Calculated properties

| Compound | Case | Functional | Remark | Result |
|---|---|---|---|---|
| Cu(acac)2 adsorbed on Al/Cu-terminated θ-CuAl2(101) | acac: acetylacetonate | rev-vdW-DF2 | this method missed its lab check; some starts fell apart, so it may be short-lived | chemisorption or physisorption energy (negative if bound) -4.47 eV; formation energy (reference phases: Cu(s), CH$_4$(g), H$_2$O(g), H$_2$(g)) 7.39 eV |
| CH3CH2CH3 adsorbed on Al-terminated NiAl(100) | - | RPBE//rev-vdW-DF2 | the same calculation in rev-vdW-DF2 missed its lab check | chemisorption or physisorption energy (negative if bound) 0.14 eV; E$_f$ (vs. CH$_4$(g), H$_2$(g)) 1.74 eV |
| EtOH adsorbed on α-cristobalite SiO2(101) with 4.9 NH2 per nm² | non-dissociative adsorption, θ = 0.61 nm⁻² | ωB97M-V//r²SCAN+rVV10 | not checked against measurements; the surface is metastable, as it has a lower form | E$_{slab}$+ads − E$_{slab}$ − E$_{ads}$,free -0.65 eV |
| CH3 adsorbed on Si-terminated CoSi2(111) precovered with 1.3 iPr-amd per nm² | 1.49 nm² cell, iPr-amd: N,N'-diisopropylacetamidinate | r²SCAN+rVV10//rev-vdW-DF2 | the same calculation in rev-vdW-DF2 missed its lab check on clean surfaces | chemisorption or physisorption energy (negative if bound) -2.20 eV |
| MoOCl$_4$/Si-terminated Mo$_3$Si(110) with an H precoverage of 14.8 nm⁻² | A = 1.35 nm² | optB88-vdW//rev-vdW-DF2 | the same calculation in rev-vdW-DF2 missed its lab check on clean surfaces; the layer rearranges into a higher form than its reference, and a lower one may exist; it may split as it lands | chemisorption or physisorption energy (negative if bound) -2.87 eV; weakening of adsorption relative to the clean surface (positive if weaker) 0.62 eV |
| RuH2(PF3)4 adsorbed on Al-terminated RuAl(100) precovered with 2.5 CH3 per nm² | 1.61 nm² cell | rev-vdW-DF2 | this method missed its lab check on clean surfaces; an adsorbed state may be short-lived | chemisorption or physisorption energy (negative if bound) -0.79 eV |
| SiH$_2$Cl$_2$ adsorbate on Co/Si-terminated CoSi(100) with a preadsorbed Me-amd density of 3.2 nm⁻² | 1.56 nm² cell, Me-amd: N,N'-dimethylacetamidinate | rev-vdW-DF2 | this method missed its lab check on clean surfaces; it may split as it lands; the layer has a lower arrangement that the search missed | chemisorption or physisorption energy (negative if bound) -0.44 eV |
| SiCl$_2$* on Si-terminated tetragonal WSi$_2$(112) with N* preadsorbed at 4.8 nm⁻² | A = 1.24 nm² | optB88-vdW//rev-vdW-DF2 | the same calculation in rev-vdW-DF2 missed its lab check on clean surfaces; the surface itself rearranges; the layer has a lower arrangement that the search missed | chemisorption or physisorption energy (negative if bound) -2.18 eV; weakening of adsorption relative to the clean surface (positive if weaker) 0.00 eV |
| EtSH adsorbed on AlN(10-10), with one F on each top Al and one H on each top N | non-dissociative adsorption, θ = 1.08 nm⁻² | ωB97M-V//r²SCAN+rVV10 | not checked against measurements | E$_{slab}$+ads − E$_{slab}$ − E$_{ads}$,free -0.68 eV |
| Rh(EtCp)(CO)2 adsorbed on Rh(111) precovered with 10.2 H per nm² | 1.57 nm² cell | rev-vdW-DF2 | this method missed its lab check on clean surfaces | chemisorption or physisorption energy (negative if bound) -3.11 eV |
| SiH$_2$Cl$_2$ adsorbed at the bare (001) face of monoclinic WO$_3$ | non-dissociative adsorption, θ = 0.92 nm⁻² | ωB97M-V//r²SCAN+rVV10 | not checked against measurements; at best metastable, as a reacted form is lower in r2SCAN+rVV10 | E$_{slab}$+ads − E$_{slab}$ − E$_{ads}$,free -0.64 eV |
| AlI$_3$(ads) on (Al,Sc)-terminated Al$_3$Sc(111) with preadsorbed Al (16.4 nm⁻²) | A = 1.16 nm² | RPBE//rev-vdW-DF2 | the same calculation in rev-vdW-DF2 missed its lab check on clean surfaces; the surface itself rearranges; the layer rearranges into a lower form than its reference; an adsorbed state may be short-lived | chemisorption or physisorption energy (negative if bound) -1.36 eV; weakening of adsorption relative to the clean surface (positive if weaker) -0.09 eV |